Formula  Case  Functional  Remark  Bader atomic charge of the Ni atom taking part in the reaction, at the transition state [e]  Bader atomic charge of the Si atom taking part in the reaction, at the transition state [e]  Bader atomic charge of the Mo atom taking part in the reaction, at the transition state [e]  Bader atomic charge of the Cl atom taking part in the reaction, at the transition state [e]
bare NiSi(010), in the setting Pnma, whose b is the shortest axis  reaction MoOCl4 → MoOCl3* + Cl*, 1.13 nm² cell  r2SCAN+rVV10  a structure isn't fully relaxed; the slab has a lower form  -0.27  0.85  1.62  -0.76